Computed values

VZr2HfO8 (space group Pmm2) by PBE → formation energy -3.07 eV per atom
Al2NP (space group P3m1), -2.4% biaxial strain in the (0001) plane by PBEsol → energy relative to the unstrained cell 11.70 meV/atom, mean in-plane stress, positive in tension -5.471 GPa